First-principles data

Formula	System	Functional	Remark	Result
amorphous Si3N4 with 4.3 NH2 and 4.3 NH per nm²	reaction Si(nBu)(OH)3 → C4H11O3Si* + H* (by O-H scission, opening one of the surface's Si-N bonds; Si(nBu)(OH)3 = butyltrihydroxysilane), 1.16 nm² cell, gas at 10 Pa	transition-state theory on rev-vdW-DF2//r2SCAN+rVV10	this method missed its lab check on sticking probabilities; crowded by its periodic images; its edge-sharing tetrahedra may be unusually reactive; one patch of a glass that a learned potential made; the product can fall back, so it assumes a further step that takes 1 s; the slab has a lower form	log10 of the site-normalized net reaction rate in s⁻¹ at 150 °C, with competing channels neglected -0.3; log10 of the site-normalized net reaction rate in s⁻¹ at 250 °C, with competing channels neglected -1.0; log10 of the site-normalized net reaction rate in s⁻¹ at 350 °C, with competing channels neglected -2.6; log10 of the site-normalized net reaction rate in s⁻¹ at 450 °C, with competing channels neglected -4.6
methylated amorphous SiO2 as a model for SiOCH, with 2.8 Si–CH3 nm⁻² and 1.4 OH nm⁻²	reaction SiMe3(NHSiMe3) → hmds* + H* (by N-H scission, opening one of the surface's Si-O bonds; SiMe3(NHSiMe3) = hexamethyldisilazane), 1.45 nm² cell, gas at 10 Pa	transition-state theory on r2SCAN+rVV10	this method missed its lab check on sticking probabilities; a higher saddle may lie on the way; one patch of a glass that a learned potential made; the product can fall back, so it assumes a further step that takes 1 s; the saddle may be that of another motion; the slab may have a lower form; with estimated vibrations	log10 of the site-normalized net reaction rate in s⁻¹ at 150 °C, with competing channels neglected -29.0; log10 of the site-normalized net reaction rate in s⁻¹ at 250 °C, with competing channels neglected -26.5; log10 of the site-normalized net reaction rate in s⁻¹ at 350 °C, with competing channels neglected -24.9; log10 of the site-normalized net reaction rate in s⁻¹ at 450 °C, with competing channels neglected -23.7
Mo (110), bare	reaction SiH2(NEt2)2 → SiH(NEt2)2* + H* (SiH2(NEt2)2 = bis(diethylamino)silane) at a full inhibitor layer of butanethiol (bound by BuSH → C4H9S* + ½ H2; 5.9 per nm²), less one molecule per cell,, 1.54 nm² cell, gas at 10 Pa	transition-state theory on r2SCAN+rVV10	not checked against measurements; from a constrained structure, not a true saddle; the final products' energy is unknown; with estimated vibrations	log10 of the site-normalized net reaction rate in s⁻¹ at 150 °C, with competing channels neglected -58.3; log10 of the site-normalized net reaction rate in s⁻¹ at 250 °C, with competing channels neglected -47.8; log10 of the site-normalized net reaction rate in s⁻¹ at 350 °C, with competing channels neglected -40.6
amorphous Al2O3 with 7.2 OH per nm²	reaction O-H* + WCl5 → O-WCl4* + HCl at a full inhibitor layer of aniline (bound by aniline + OH* → C6H6N* + H2O; 4.5 per nm²), less one molecule per cell,, 1.11 nm² cell, gas at 10 Pa	transition-state theory on rev-vdW-DF2//r2SCAN+rVV10	not checked against measurements; a surface atom is drawn up, over an unknown barrier; an unconfirmed saddle; one patch of a glass that a learned potential made; the slab has a lower form; with estimated vibrations	log10 of the site-normalized net reaction rate in s⁻¹ at 250 °C, with competing channels neglected -13.3; log10 of the site-normalized net reaction rate in s⁻¹ at 400 °C, with competing channels neglected -10.5; log10 of the site-normalized net reaction rate in s⁻¹ at 550 °C, with competing channels neglected -8.6
clean (100) surface of TiN	reaction ZrCl4 → ZrCl3* + Cl* at a full inhibitor layer of butanethiol (bound by BuSH → C4H9S* + ½ H2; 5.6 per nm²), less one molecule per cell,, 1.78 nm² cell, gas at 10 Pa	transition-state theory on r2SCAN+rVV10	not checked against measurements; an unconfirmed saddle; its electronic state is in doubt; other bonds change too; the inhibitors move aside, over an unknown barrier; the reference layer relaxed to a lower form; with estimated vibrations	log10 of the site-normalized net reaction rate in s⁻¹ at 150 °C, with competing channels neglected -10.8; log10 of the site-normalized net reaction rate in s⁻¹ at 250 °C, with competing channels neglected -9.0; log10 of the site-normalized net reaction rate in s⁻¹ at 350 °C, with competing channels neglected -8.1
bare W(110)	reaction Hf(OiPr)4 → C12H27HfO4* + H* (by C-H scission; Hf(OiPr)4 = tetraisopropoxohafnium) at a full inhibitor layer of acetic acid (bound by AcOH → C2H3O2* + ½ H2; 7.4 per nm²), 1.48 nm² cell, gas at 10 Pa	transition-state theory on r2SCAN+rVV10	not checked against measurements; from a constrained structure, not a true saddle; the final products' energy is unknown; the inhibitors move aside, over an unknown barrier; with estimated vibrations	log10 of the site-normalized net reaction rate in s⁻¹ at 150 °C, with competing channels neglected -44.4; log10 of the site-normalized net reaction rate in s⁻¹ at 250 °C, with competing channels neglected -37.2; log10 of the site-normalized net reaction rate in s⁻¹ at 350 °C, with competing channels neglected -32.2
Ru (0001), bare	reaction CCTBA → C12H9Co2O6* + H* (by C-H scission; CCTBA = dicobalt hexacarbonyl tert-butylacetylene), 1.01 nm² cell, gas at 10 Pa	transition-state theory on rev-vdW-DF2//r2SCAN+rVV10	this method missed its lab check on sticking probabilities; the adsorbed molecule has a nearly broken bond	log10 of the site-normalized net reaction rate in s⁻¹ at 150 °C, with competing channels neglected 4.1; log10 of the site-normalized net reaction rate in s⁻¹ at 250 °C, with competing channels neglected 4.1; log10 of the site-normalized net reaction rate in s⁻¹ at 350 °C, with competing channels neglected 4.0; log10 of the site-normalized net reaction rate in s⁻¹ at 450 °C, with competing channels neglected 4.0
amorphous HfO2 with 6.7 OH per nm²	reaction Hf(NMe2)4 → HfC8H24N4(H)* (in which the surface's O-H bond parts, with what it took from the surface in brackets; Hf(NMe2)4 = tetrakis(dimethylamido)hafnium) at a full inhibitor layer of acetylacetone (enol) (bound by Hacac + OH* → C5H7O2* + H2O; 3.3 per nm²), less one molecule per cell,, 1.19 nm² cell, gas at 10 Pa	transition-state theory on rev-vdW-DF2//r2SCAN+rVV10	not checked against measurements; from a constrained structure, not a true saddle; one patch of a glass that a learned potential made; the product can fall back, so it assumes a further step that takes 1 s; the top may be a constrained point on the way into the layer; with estimated vibrations	log10 of the site-normalized net reaction rate in s⁻¹ at 150 °C, with competing channels neglected -17.4; log10 of the site-normalized net reaction rate in s⁻¹ at 250 °C, with competing channels neglected -18.1; log10 of the site-normalized net reaction rate in s⁻¹ at 350 °C, with competing channels neglected -18.5
hydroxylated monoclinic ZrO2 (-111) surface with a bridging OH density of 4.5 nm⁻²	reaction O-H* + Ru(tmm)(CO)3 → O-Ru(CO)3(tmm·H)* (Ru(tmm)(CO)3 = tricarbonyl(trimethylenemethane)ruthenium) at a full inhibitor layer of acetylacetone (enol) (bound by Hacac + OH* → C5H7O2* + H2O; 3.0 per nm²), less one molecule per cell,, 1.33 nm² cell, gas at 10 Pa	transition-state theory on r2SCAN+rVV10	not checked against measurements; the product can fall back, so it assumes a further step that takes 1 s; the reference layer relaxed to a lower form; with estimated vibrations	log10 of the site-normalized net reaction rate in s⁻¹ at 150 °C, with competing channels neglected -15.6; log10 of the site-normalized net reaction rate in s⁻¹ at 250 °C, with competing channels neglected -15.2; log10 of the site-normalized net reaction rate in s⁻¹ at 350 °C, with competing channels neglected -14.9
native copper oxide modeled as Cu2O(100) with 5.6 bridging OH nm⁻²	reaction O-H* + butanal → O-(butanal·H)*, 1.43 nm² cell, gas at 10 Pa	transition-state theory on r2SCAN+rVV10	this method missed its lab check on sticking probabilities; the product can fall back, so it assumes a further step that takes 1 s	log10 of the site-normalized net reaction rate in s⁻¹ at 150 °C, with competing channels neglected -8.9; log10 of the site-normalized net reaction rate in s⁻¹ at 250 °C, with competing channels neglected -7.3; log10 of the site-normalized net reaction rate in s⁻¹ at 350 °C, with competing channels neglected -7.1; log10 of the site-normalized net reaction rate in s⁻¹ at 450 °C, with competing channels neglected -8.0
OH-terminated wz-CoO(0001), 5.7 bridge-bonded OH per nm², a model for cobalt's native oxide	reaction [C4H9S]* + Hf(NMe2)4 → NMe2* + [C4H9S]Hf(NMe2)3 (Hf(NMe2)4 = tetrakis(dimethylamido)hafnium) at a full inhibitor layer of butanethiol (bound by BuSH + OH* → C4H9S* + H2O; 5.7 per nm²), less one molecule per cell,, 1.40 nm² cell, gas at 10 Pa	transition-state theory on optB88-vdW//r2SCAN+rVV10	not checked against measurements; from a constrained structure, not a true saddle; the final products' energy is unknown; this method nearly closes the oxide's gap; with estimated vibrations	log10 of the site-normalized net reaction rate in s⁻¹ at 150 °C, with competing channels neglected -55.3; log10 of the site-normalized net reaction rate in s⁻¹ at 250 °C, with competing channels neglected -45.8; log10 of the site-normalized net reaction rate in s⁻¹ at 350 °C, with competing channels neglected -39.3
bare Cu(111)	reaction Ru(EtCp)2 → Ru(EtCp)* + EtCp* (Ru(EtCp)2 = bis(ethylcyclopentadienyl)ruthenium) at a full inhibitor layer of trichloro(propyl)silane (bound by Si(nPr)Cl3 → SiC3H7Cl2* + Cl*; 2.0 per nm²), 1.48 nm² cell, gas at 10 Pa	transition-state theory on optB88-vdW//r2SCAN+rVV10	not checked against measurements; a surface atom is drawn up, over an unknown barrier; from a constrained structure, not a true saddle; the final products' energy is unknown; the inhibitors move aside, over an unknown barrier; with estimated vibrations	log10 of the site-normalized net reaction rate in s⁻¹ at 150 °C, with competing channels neglected -14.6; log10 of the site-normalized net reaction rate in s⁻¹ at 250 °C, with competing channels neglected -12.0; log10 of the site-normalized net reaction rate in s⁻¹ at 350 °C, with competing channels neglected -10.1